Computed values

compound  functional  remark  ΔE of reaction with adsorbates at infinite separation [eV]
SiF2N(CH3)2 dissociation into N(CH3)2 and SiF2 on the Si-terminated (011) surface of MnP-type RhSi (lattice axes b < a < c)  rev-vdW-DF2  not checked against measurements  0.43